Computed values

MgSrO4 (space group I422); MACE-MPA-0 (machine-learned potential); formation energy from the elements -1.6 eV/atom
PbGeCTe (space group R3m); MACE-MPA-0 (machine-learned potential) (remark: doubtful: it includes the strain energy of another functional's geometry); formation energy from the elements 0.6 eV/atom
Pb2TiRuO6 (space group I4/m); PBEsol (remark: doubtful: it includes the strain energy of another functional's geometry); formation energy from the elements -1.7 eV/atom
B2NSb (space group P-6m2); PET-OMat-S (machine-learned potential) (remark: doubtful: it includes the strain energy of another functional's geometry); formation energy from the elements 1.6 eV/atom
Sn3C (space group P-3m1); LDA; formation energy from the elements 0.7 eV/atom
In2Al3As4Sb (space group R3m); PET-OMat-S+D3(BJ) (machine-learned potential); formation energy from the elements -0.2 eV/atom
NiW2 (space group Fm-3m); r2SCAN; formation energy from the elements 0.9 eV/atom
Cu2TiWO6 (space group R3); PBE; formation energy from the elements -1.8 eV/atom
CoPdNi2 (space group R3m); PET-OMat-S (machine-learned potential); formation energy from the elements 0.1 eV/atom
PbCdSe2 (space group P-6m2); r2SCAN (remark: doubtful: it includes the strain energy of another functional's geometry); formation energy from the elements -0.5 eV/atom
HfZr2TaO8 (space group C222); r2SCAN (remark: doubtful: it includes the strain energy of another functional's geometry); formation energy from the elements -3.5 eV/atom
MoPtS4 (space group P2/m); LDA; formation energy from the elements -0.6 eV/atom
NbReB4 (space group P-6m2); r2SCAN+rVV10 (remark: doubtful: it includes the strain energy of another functional's geometry); formation energy from the elements -0.4 eV/atom
ScZnInO4 (space group R3m); LDA (remark: doubtful: it includes the strain energy of another functional's geometry); formation energy from the elements -2.4 eV/atom
Pb2ZrTiO6 (space group P4/mmm); PBE; formation energy from the elements -2.3 eV/atom
InGaSbP (space group R3m); PBE (remark: doubtful: it includes the strain energy of another functional's geometry); formation energy from the elements -0.1 eV/atom
MoP (space group P6_3/mmc); PBEsol (remark: doubtful: it includes the strain energy of another functional's geometry); formation energy from the elements -0.7 eV/atom
CsLiNb2O6 (space group P4/mmm); PBEsol; formation energy from the elements -2.4 eV/atom
KBiZr2O6 (space group Amm2); PBE; formation energy from the elements -2.6 eV/atom
ZnSn3O4 (space group I4mm); PBE+D3(BJ); formation energy from the elements -1.2 eV/atom
K2Na2OI2 (space group I4/mmm); PBEsol; formation energy from the elements -1.3 eV/atom
TaMoGe2Si2 (space group Cm); WC (remark: doubtful: it includes the strain energy of another functional's geometry); formation energy from the elements -0.4 eV/atom
Ba3ZrRuSnO9 (space group Amm2); PBE; formation energy from the elements -2.4 eV/atom
RbKPb2I6 (space group P4/mmm); PBEsol; formation energy from the elements -1.1 eV/atom